DFT results

Crystal & Symmetry & Method & Magnetic moment per atom [μ_B/atom] \\
\hline
BaPdS2 & Cmcm & r²SCAN+rVV10 & 0.00 \\
Ag$_{15}$CuPt$_8$ & No. 8 & r²SCAN+rVV10 & 0.00 \\
Ba$_6$Bi$_4$O & No. 128 & r²SCAN+rVV10 & 0.00 \\
B$_2$C$_{17}$N$_5$ & No. 8 & r²SCAN+rVV10 & 0.00 \\
SrLaMnAlO6 & P4/nmm & r²SCAN+rVV10 & 0.00 \\
MgO$_4$Zn$_3$ & No. 115 & HSE06 & 0.00 \\
MgSnSb2 & I-42d & HSE06+D3 & 0.00 \\
N$_{16}$Ta$_3$Ti$_{13}$ & No. 221 & r2SCAN & 0.00 \\
B$_2$O$_3$ & No. 174 & r2SCAN & 0.00 \\
CF$_2$ & No. 62 & r²SCAN+rVV10 & 0.00 \\
BiInSn6Te8 & Pm & r2SCAN & 0.00 \\
LiCuO2 & Pnnm & r2SCAN & 0.00 \\
GaO$_3$Ti$_4$ & No. 164 & r2SCAN & 0.00 \\
Nb$_2$O$_{10}$Sr$_5$ & No. 1 & r²SCAN+rVV10 & 0.00 \\
La2SnSe & R-3m & r2SCAN & 0.00 \\
Ca$_4$O$_5$Zn & No. 79 & r²SCANh & 0.00 \\